{"formula": "ZnHg2MgTe4", "sg": "P-4m2, No. 115", "case": "at the lattice parameters of CdHg2ZnTe4", "xc": "hybrid DFT (HSE06)", "bulk modulus [GPa]": 39}
{"formula": "NiCo4Fe5", "sg": "P4/m, No. 83", "xc": "MACE-MPA-0 (machine-learned potential)", "bulk modulus [GPa]": 199}
{"formula": "Ru2V2Ti2ScZr", "sg": "P-4m2, No. 115", "xc": "PET-OMat-S (machine-learned potential)", "bulk modulus [GPa]": 131}
{"formula": "TiB12", "sg": "Fm-3m, No. 225", "xc": "DFT (r2SCAN)", "bulk modulus [GPa]": 231}
{"formula": "BaSiF", "sg": "R-3m", "xc": "PET-MAD-S 1.6 (machine-learned potential)", "bulk modulus [GPa]": 54}
{"formula": "Ag2MnSiSSe3", "sg": "Cm", "xc": "DFT (PBEsol)", "bulk modulus [GPa]": 62}
{"formula": "Ta3Pd", "sg": "Cmmm", "xc": "DFT (PBEsol)", "bulk modulus [GPa]": 214}
{"formula": "Zn3Cr4Hf", "sg": "P4/mmm, No. 123", "case": "at the lattice parameters of HfCr4Al3", "xc": "DFT (r2SCAN)", "bulk modulus [GPa]": 118}
{"formula": "Zn3Ni2Hf2", "sg": "C2/m, No. 12", "xc": "MACE-MPA-0 (machine-learned potential)", "bulk modulus [GPa]": 129}
{"formula": "LuAg4", "sg": "I4/m", "xc": "PET-OMAD-S (machine-learned potential)", "bulk modulus [GPa]": 88}
{"formula": "Sr4RhAg3", "sg": "R-3m", "xc": "PET-OMat-S (machine-learned potential)", "bulk modulus [GPa]": 34}
{"formula": "Sn6SiC", "sg": "P3m1, No. 156", "xc": "PET-MAD-S 1.6 (machine-learned potential)", "bulk modulus [GPa]": 50}